Simulation summary

Ca$_{3}$AsCl$_{3}$ [Pm$\bar{3}$m, #221], neutral Vac$_{Cl}$ center, 28-atom supercell
functional: DFT (LDA)
remark: doubtful: the run may have ended in a false, metastable or unconverged electronic or spin state
total spin moment m$_{s}$ of the cell: 0.000 μ_B
highest spin moment of any atom: 0.000 μ_B

MgScSe2I [I-4m2], Zr substituting for Sc, 1 in 5
functional: DFT-PBEsol
remark: doubtful: the moment doesn't fit the electron count, so bands are partly filled on this k-mesh
total spin moment m$_{s}$ of the cell: 0.773 μ_B
highest spin moment of any atom: 0.344 μ_B

Co$_{4}$CaO$_{8}$ [R$\bar{3}$m, #166], F$_{O}$ center (site 2 of 2), 1-in-16 replacement
functional: DFT-PBE
total spin moment m$_{s}$ of the cell: 2.994 μ_B
highest spin moment of any atom: 0.406 μ_B

Ga4Al2N3P3 [P3m1], C substituting for N (site 1 of 3), 11.1% C
functional: DFT-PBEsol
remark: doubtful
total spin moment m$_{s}$ of the cell: 0.436 μ_B
highest spin moment of any atom: 0.029 μ_B

zinc-blende GeC [F$\bar{4}$3m, #216], neutral C$_{i}$ center, 54-atom supercell
functional: DFT-PBE
remark: doubtful
total spin moment m$_{s}$ of the cell: 2 μ_B

naquite (FeSi), P$_{Si}$ center, 25% P-doped
functional: rSCAN
remark: doubtful: the moment doesn't fit the electron count, so bands are partly filled on this k-mesh
total spin moment m$_{s}$ of the cell: 3.255 μ_B
highest spin moment of any atom: 1.024 μ_B

Cu2WS4, As substituting for S in a sheet, 25% As
functional: DFT-r2SCAN
total spin moment m$_{s}$ of the cell: 1 μ_B
highest spin moment of any atom: 0.223 μ_B

GeSi$_{2}$N$_{4}$ [Cc, #9], neutral Vac$_{N}$ center (site 1 of 4), 28-atom supercell
functional: RPBE+D3
total spin moment m$_{s}$ of the cell: 1 μ_B
highest spin moment of any atom: 0.216 μ_B

half-Heusler TiPtSn [F-43m], La substituting for Ti, 1 in 8
functional: r²SCAN+rVV10
remark: doubtful: the moment doesn't fit the electron count, so bands are partly filled on this k-mesh
total spin moment m$_{s}$ of the cell: 0.789 μ_B
highest spin moment of any atom: 0.099 μ_B

InGa3B2P6 [P3m1], neutral P vacancy (site 5 of 6), 36-atom cell
functional: r²SCANh
remark: doubtful
total spin moment m$_{s}$ of the cell: 0.500 μ_B
highest spin moment of any atom: 0.136 μ_B

ordered WSe$_{1.5}$Te$_{0.5}$ [P3m1, #156], P$_{Te}$ center, 1-in-4 replacement
functional: DFT-PBE
remark: doubtful: the moment doesn't fit the electron count, so bands are partly filled on this k-mesh
total spin moment m$_{s}$ of the cell: 0.685 μ_B
highest spin moment of any atom: 0.159 μ_B

MnLi$_{2}$F$_{6}$ [P4$_{2}$/mnm, #136], neutral Vac$_{F}$ center (site 2 of 2), 36-atom supercell
functional: DFT-PBEsol
total spin moment m$_{s}$ of the cell: 13 μ_B

VNbLu$_{2}$O$_{8}$ [I$\bar{4}$, #82], neutral Va$_{Lu}$ center (site 1 of 2), 24-atom supercell
functional: DFT-PBEsol
total spin moment m$_{s}$ of the cell: 3 μ_B
highest spin moment of any atom: 0.256 μ_B

trirutile-type TiLi$_{2}$F$_{6}$, neutral Vac$_{F}$ center (site 2 of 2), 36-atom supercell
functional: DFT-r2SCAN
total spin moment m$_{s}$ of the cell: 1 μ_B
highest spin moment of any atom: 0.342 μ_B

alpha-Si$_{3}$N$_{4}$, S$_{N}$ center (site 2 of 4), 1-in-16 replacement
functional: PBE+D3
remark: doubtful: the moment doesn't fit the electron count, so bands are partly filled on this k-mesh
total spin moment m$_{s}$ of the cell: 0.899 μ_B
highest spin moment of any atom: 0.040 μ_B

Ga5Al2PAs6 [Cm], Sn substituting for Al (site 2 of 2), 1 in 6
functional: r²SCAN+rVV10
remark: doubtful
total spin moment m$_{s}$ of the cell: 0.375 μ_B
highest spin moment of any atom: 0.052 μ_B